Simulation summary

Compound, Space group, System, Functional, Remark, Result
Cd3Zn3S4Se2, P3m1, "neutral Cd vacancy (site 3 of 3), 36-atom cell", WC, doubtful, net spin moment of the cell 0.192 μB; largest spin moment on one atom 0.025 μB
InGaS2, Pmn21, "(100) surface, 5.7 Å film", HSEsol, -, electron affinity 4.95 eV
CdI2-type I₂Mn, -, "atomically thin sheet, 2 layers", HSEsol, not the ground state, largest spin moment on one atom 4.517 μB
NaLi5S6, Amm2, -, PBE+D3(BJ), doubtful: so small a gap may close between the k-points, theoretical band gap 0.06 eV
AlGaP₂, "R3m, no. 160", under -2.4% of biaxial strain in the (0001) plane ({111} on the underlying cubic axes), DFT (PBEsol), -, lattice constant a 3.765 Å; lattice constant c 38.27 Å
Co₂PdPtSi₄, "Pm, no. 6", "Zn dopant on a Co site (Zn_Co) (next to 2 Co, 2 Pt and 6 Si), 1 in 8", DFT (r2SCAN), -, density of states within about 0.4 eV of the Fermi level 0.256 states/eV per atom
CNTi₂, "I4₁/amd, no. 141", -, DFT (r2SCAN), -, density of states within about 0.4 eV of the Fermi level 0.287 states/eV per atom
Al₃As₃InP, "Amm2, no. 38", "neutral missing As atom (v_As) (next to 3 Al and 1 In), 32-atom cell", DFT (PBEsol), "doubtful: the moment doesn't fit the electron count, so bands are partly filled on this k-mesh", theoretical widest gap near the Fermi level 0.560 eV; theoretical gap between filled and empty levels 0.000 eV